DFT results

| compound | space group | system | theory | mean distance to the closest neighbouring atom [Å] | extent of the slab's atomic coordinates along the surface normal [Å] | minimum nearest-neighbour distance [Å] |
|---|---|---|---|---|---|---|
| Co$_{3}$Fe$_{4}$ | R-3m | (0001) slab, 5.7 Å film | r²SCAN | 2.367 | 4.666 | 2.333 |